Simulation summary

formula  space group  case  functional  remark  result  experimental value
1H-AlCaSi(11-20) surface  P-6m2  thickness t = 10.5 Å  PBEsol  -  N(E) within ~0.2 eV of EF 0.472 states/eV per atom  -
cubic SZn  -  -  SevenNet-0 (machine-learned potential)  -  longitudinal acoustic velocity (polycrystalline average) 5.334 km/s; polycrystalline shear wave velocity 2.816 km/s; ΘD (elastic) 343.9 K  longitudinal speed of sound = 5.31 km/s (sphalerite, mean value for mineral), transverse speed of sound = 2.56 km/s (sphalerite), Debye temperature = 315 K (cubic, 300 K)
GeNi2(10-10) surface  P6_3/mmc  thickness t = 3.4 Å  LDA  doubtful  N(E) within ~0.2 eV of EF 0.602 states/eV per atom  -
CuI  P3m1  free-standing 2D crystal, 2-layer stack  HSE06  -  ionization energy 5.57 eV  CuI (F-43m): ionisation energy = 5.2 eV
Co2Fe(11-20) surface  P-6m2  thickness t = 6.1 Å  r2SCAN  -  net magnetic moment μ 2.16 Bohr magnetons per atom  -
MoNTi(110) surface  I4_1md  thickness t = 4.4 Å  SCAN  -  work function φ 3.65 eV  -
AgCo(10-10) surface  R-3m  thickness t = 5.4 Å  EAM (force field)  -  surface energy per unit area 1.31 J/m^2  -
AlNTi2  P6_3/mmc  Sn_Ti center, on 1 of 16 sublattice sites  PBEsol  -  N(E) within ~0.4 eV of EF 0.434 states/eV per atom  -